First-principles data

Formula  Method  Remark  Result
P42/mnm SnO2(101) on C2/c Nb2O5(100)  r2SCAN+rVV10  -  work of separation 3.12 J/m²; shortest distance across 2.07 Å; interface dipole -0.133 eV
P-3m1 MgCl2(0001) on P-421m BaTe3(101)  r2SCAN+rVV10  -  work of separation 0.154 J/m²; shortest distance across 3.29 Å; interface dipole -0.287 eV
Fm-3m Al(111) on Cmcm Ca3VN3(010)  r2SCAN+rVV10  this method failed a lab check: work of separation  work of separation 1.28 J/m²
orthorhombic Ni₂Si(001) on cubic CoSi₂(111)  r2SCAN+rVV10  -  work of separation 3.19 J/m²; shortest distance across 2.17 Å; contact potential -0.626 eV
rhombohedral Bi(01-12) on orthorhombic BiF₃(010), lattice match 2  r2SCAN+rVV10  this method failed a lab check: work of separation  work of separation 0.324 J/m²
cubic Cu(111) on rhombohedral PtTe(0001)  r2SCAN+rVV10  -  work of separation 1.49 J/m²; shortest distance across 2.48 Å; contact potential 0.00696 eV
cubic NbC(100) on cubic SrO(100)  r2SCAN+rVV10  this method failed a lab check: work of separation  work of separation 0.756 J/m²
rhombohedral KLuS₂(0001) on rhombohedral RbLuS₂(0001), lattice match 2  r2SCAN+rVV10  -  work of separation 1.36 J/m²; shortest distance across 3.20 Å; interface dipole 0.261 eV
tetragonal Rb₂HgO₂(001) on cubic CdTe(100)  r2SCAN+rVV10  -  work of separation 0.354 J/m²; shortest distance across 2.13 Å; interface dipole -1.89 eV
cubic BaMoO₃(100) on cubic CaS(100)  r2SCAN+rVV10  this method failed a lab check: work of separation  work of separation 1.95 J/m²
hexagonal TaS₂(0001) on tetragonal TiSb₂(101)  r2SCAN+rVV10  -  work of separation 0.939 J/m²; shortest distance across 2.50 Å; contact potential 1.84 eV
cubic Ir(100) on cubic Nb₃Au(100), lattice match 2  r2SCAN+rVV10  -  work of separation 5.86 J/m²; shortest distance across 2.61 Å; contact potential 1.22 eV